First-principles data

formula & space group & functional & high-frequency edge of the phonon DOS [cm^-1] & mean vibrational frequency [cm^-1] & equivalent Debye temperature for the first phonon frequency moment [K] & largest gap in the vibrational density of states (VDOS) [cm^-1] & E_ZPE [meV atom⁻¹] & heat capacity per unit mass at constant volume and 298 K [J/(g K)] \\
\hline
LaCu7O12 & Im-3, no. 204 & r2SCAN & 609 & 365 & 700 & 24 & 67.8 & 0.490 \\